r2SCAN ΔSCF gives a Zn atom (neighbours O at 1.91, 1.96 and 2.11 Å; H at 1.56 Å; nearest metal Ga at 2.88 Å; 1.56 Å from the defect) at an O vacancy holding one H (charge -1; as H on metal; the missing O was bonded to 1 In, 1 Ga and 1 Zn; nearest metals Ga at 1.6 Å, In at 1.9 Å, Zn at 1.9 Å, Ga at 3.2 Å and In at 3.5 Å) in amorphous InGaZnO4 (cooled at 3 K/ps) (remark: not checked against measurements; a learned potential made the glass; metals trap two of the electrons, and in HSE06 such forms are almost never as stable as charge +1; includes a lasting rearrangement of the glass; without the cell's charged background, about 0.2 eV higher per unit of positive charge) a ΔBE(Zn 2p) relative to the Zn mean in the defect-free film of -0.05 eV.
HSE06 ΔSCF on r2SCAN geometries predicts that a Zn atom (neighbours O at 1.86, 1.87 and 1.97 Å; nearest metal Zn at 2.91 Å; 2.49 Å from the defect) at an O vacancy (charge +2; the missing O was bonded to 4 Zn; nearest metals Zn at 1.9 Å, Zn at 2.2 Å, Zn at 2.5 Å, Zn at 2.5 Å and Zn at 3.3 Å) in non-crystalline In-Zn oxide of metal composition In:Zn = 1:5 (remark: not checked against measurements; a learned potential made the glass; without the cell's charged background, about 0.2 eV higher per unit of positive charge) has a ΔBE(Zn 2p) relative to the Zn mean in the defect-free film of 1.21 eV.
PBEsol ΔSCF on HSE06 geometries gives a Zn atom (bonded to 4 O at 1.88 to 2.08 Å; 2.0 Å from the defect's centre; 1.1 Å into the amorphous InGaZnO4 from the interface) at an O vacancy (charge +2; 2.2 Å into the amorphous InGaZnO4 from the interface) in a stack of SiO₂ on InGaZnO₄ (both amorphous) (remark: atoms' shifts narrowly missed their lab check; one small model of the interface; includes a wider rearrangement of the stack; an unsure alignment; the defect has rebonded away from its first site) a Zn 2p core-electron binding energy shift (ΔCEBE), zeroed at the interior average of the amorphous InGaZnO₄ film without the defect of -0.04 eV, an initial-state part of ΔEB(Zn 2p) w.r.t. the mean EB of interior sites in amorphous InGaZnO₄ with the defect absent of -0.16 eV and a screening contribution to the Zn 2p binding-energy shift with respect to the average inside the a-InGaZnO₄ without the defect of 0.12 eV.
r2SCAN ΔSCF predicts that a Zn atom (with a share of the trapped electrons; neighbours O at 1.95, 1.98 and 2.13 Å; nearest metal Zn at 2.42 Å; 4.72 Å from the defect) at interstitial H (charge -1; as a hydroxyl; nearest metals Zn at 2.6 Å, Zn at 2.7 Å, Zn at 2.9 Å, Ga at 3.0 Å and In at 3.2 Å) in a-In–Ga–Zn–O with cation ratio In:Ga:Zn = 1:3:6 (remark: not checked against measurements; a learned potential made the glass; it may ionize in a larger cell; metals trap two of the electrons, and in HSE06 such forms are almost never as stable as charge +1; without the cell's charged background, about 0.2 eV higher per unit of positive charge) has a ΔBE(Zn 2p) relative to the Zn mean in the defect-free film of -0.58 eV.
r2SCAN ΔSCF predicts that a Zn atom (neighbours O at 1.83, 1.83 and 2.00 Å; nearest metal Zn at 2.98 Å; 2.14 Å from the defect) at an O vacancy (charge +2; the missing O was bonded to 1 In and 3 Zn; nearest metals Zn at 2.1 Å, Zn at 2.3 Å, In at 2.6 Å, Zn at 2.9 Å and Zn at 2.9 Å) in non-crystalline In-Zn oxide of metal composition In:Zn = 1:2 (remark: not checked against measurements; a learned potential made the glass; without the cell's charged background, about 0.2 eV higher per unit of positive charge) has a ΔBE(Zn 2p) relative to the Zn mean in the defect-free film of 0.82 eV.
LAK ΔSCF on r2SCAN geometries gives a Zn atom (neighbours O at 1.89, 1.95 and 2.09 Å; H at 1.61 Å; nearest metal Zn at 2.89 Å; 1.61 Å from the defect) at interstitial H (charge -1; as H on metal; nearest metals Zn at 1.6 Å, Zn at 1.6 Å, Ga at 3.0 Å, Zn at 3.5 Å and Zn at 3.6 Å) in non-crystalline Ga-Zn oxide of metal composition Ga:Zn = 1:2 (remark: not checked against measurements; a learned potential made the glass; usually not the lowest form at this charge; includes a lasting rearrangement of the glass; without the cell's charged background, about 0.2 eV higher per unit of positive charge) a ΔBE(Zn 2p) relative to the Zn mean in the defect-free film of -0.08 eV.
HSE06 ΔSCF on r2SCAN geometries gives a Zn atom (with a share of the trapped electrons; neighbours O at 1.97, 1.98 and 2.12 Å; nearest metal Zn at 2.49 Å; 1.86 Å from the defect) at an O vacancy (charge 0; the missing O was bonded to 1 Ga and 3 Zn; nearest metals Zn at 1.4 Å, Zn at 1.8 Å, Zn at 1.9 Å, Ga at 3.0 Å and Zn at 3.4 Å) in non-crystalline Ga-Zn oxide of metal composition Ga:Zn = 1:5 (remark: not checked against measurements; a learned potential made the glass; includes a lasting rearrangement of the glass) a ΔBE(Zn 2p) relative to the Zn mean in the defect-free film of -0.23 eV.
HSE06 ΔSCF on r2SCAN geometries gives a Zn atom (neighbours O at 1.91, 2.00 and 2.05 Å; H at 1.62 Å; nearest metal Zn at 2.82 Å; 1.62 Å from the defect) at an O vacancy holding two H (charge 0; as two H on metals; the missing O was bonded to 2 Ga and 1 Zn; nearest metals Ga at 1.7 Å, Ga at 2.0 Å, Zn at 2.4 Å, Zn at 3.0 Å and Zn at 3.3 Å) in non-crystalline Ga-Zn oxide of metal composition Ga:Zn = 1:1 (remark: not checked against measurements; a learned potential made the glass) a ΔBE(Zn 2p) relative to the Zn mean in the defect-free film of 0.16 eV.